DFT results

tetragonal IrNiIn4 (P4/mmm, tetragonal) (with the lattice vectors of IrNiSn4) was studied in DFT-PBEsol, where its lowest zone-centre optic mode frequency (negative when imaginary) equals 82.67 cm⁻¹.
Within hybrid DFT (HSE06), tetragonal CaPdNiP2 (I-4m2, tetragonal) (uniaxially strained by +1.2% along [001]) is found to have a lowest zone-centre optic mode frequency (negative when imaginary) of 97.32 cm⁻¹.
Measurements on unstrained CdS (P63mc) find a thermal conductivity of 15.91 W/(m K) (298 K). Measurements on unstrained CdS (greenockite, P63mc) find a thermal conductivity of 14 W/(m K) (in the basal plane) and a thermal conductivity of 16 W/(m K) (along c). Within DFT-PBEsol, wurtzite CdS (P63mc) (+1% uniaxial strain along [11-20]) is found to have a lowest zone-centre optic mode frequency (negative when imaginary) of 43.49 cm⁻¹, a Tr(κL)/3 at room temperature of 13.94 W m⁻¹ K⁻¹, a phonon thermal conductivity perpendicular to the c-axis at room temperature of 13.85 W m⁻¹ K⁻¹, a κL along the c axis at room temperature of 14.11 W m⁻¹ K⁻¹ and an orientation-averaged phonon thermal conductivity at room temperature for isotopically pure material of 14.67 W m⁻¹ K⁻¹.
Lu5C (R-3m) (on the lattice of Sc5C) was studied in DFT-PBEsol, where its lowest zone-centre optic mode frequency (negative when imaginary) equals 28.20 cm⁻¹.